First-principles data

Calculations on the reaction O-Mn(EtCp)* + HCOOH → O-Mn(O2CH)* + EtCpH (co-reactant's ligand exchange; following O-H* + Mn(EtCp)2 → O-Mn(EtCp)* + EtCpH; the grafted Mn is bonded to one O and one OH of the surface) on α-cristobalite SiO2(101) terminated by 4.9 non-geminal single silanol groups per nm² (1.63 nm² cell) with rev-vdW-DF2//r2SCAN+rVV10 (remark: r2SCAN+rVV10 missed its lab check on barriers) yield an Ea,fwd, largest local-minimum-to-saddle rise of 0.37 eV, an apparent barrier referenced to separated reactants of -0.49 eV, a backward barrier, largest climb from a minimum to a saddle of 0.75 eV and an energetic span of the reaction path, desorption included (largest rise from any state to a later one) of 0.90 eV. Calculations on the etch step (*Si)2(*SiCl)Si• + PF5(g) → (*Si)2(*SiCl)SiF + PF4(g) (the dangling bond taking F from PF5) on silicon (100) surface in the 2×1 reconstruction with one chlorine atom at each end of every dimer (1.18 nm² cell) with r2SCAN+rVV10 (remark: this method missed its lab check on barriers; semilocal DFT tends to lower or remove radicals' barriers) yield an energy barrier from the adsorbed reactants to the transition state of 0.86 eV, a ΔE‡ measured from the separated reactants of 0.63 eV, a ΔE‡_rev (adsorbed products → TS) of 1.08 eV and an overall reaction barrier, taken as the greatest climb from any state to a later one on the energy profile including desorption of 0.86 eV. With HSE06-D3(BJ)//r2SCAN+rVV10 with a ωB97M-V cluster correction, we obtain for the reaction Si3H8(g) → Si3H7* + H* (dissociative adsorption) at the two atoms of one dimer (bare Ge and bare Ge) on Ge(001)-(2×1):H surface, apart from the reacting sites (2.56 nm² cell) (remark: r2SCAN+rVV10 missed its lab check on barriers) an activation barrier from the adsorbed state of 0.62 eV, an apparent barrier referenced to separated reactants of -0.15 eV, a reverse reaction barrier of 2.00 eV and a max(Ej − Ei) over all states i and later states j of the reaction path of 0.62 eV. With r2SCAN+rVV10, we obtain for the etch step (*Si)2SiCl2 + HCl(g) → (*Si)SiCl3 + *SiH (HCl breaking the Si-Si back bond; once the site has reacted with 1 HCl) on Si0.5Ge0.5(100)-(2×1):Cl (one Cl per dimer atom) (at the Si that starts bonded to Cl at 2.06, Cl at 2.07, Si at 2.36 and Si at 2.38 Å, whose 2.38 Å bond breaks, 1.22 nm² cell) (remark: this method missed its lab check on barriers; includes the strain of a crowded layer; one random arrangement of the alloy; other bonds change too) an energy barrier from the adsorbed reactants to the transition state of 1.69 eV, a ΔE‡ measured from the separated reactants of 1.51 eV, an activation energy of the reverse reaction of 0.76 eV and an overall forward barrier (maximum energy rise between any two states in reaction order) of 1.69 eV.